{"formula": "WMo3S2Se6", "sg": "Cm, no. 8", "case": "(100) plane strained biaxially by -4.5%", "xc": "GGA-PBEsol", "calculated minimum direct energy gap [eV]": 1.017}
{"formula": "MnCo4Ni3", "sg": "P-4m2", "case": "+0.8% biaxial strain in the (100) plane", "xc": "GGA-PBEsol", "electronic density of states near the Fermi level (within about 0.2 eV) [states/eV per atom]": 1.178, "spin polarisation near the Fermi level [%]": -32.08, "highest spin moment of any atom [Bohr magnetons]": 2.719, "E_strain [meV per atom]": 0.922, "half-trace of the in-plane stress tensor (compression negative) [GPa]": 1.876}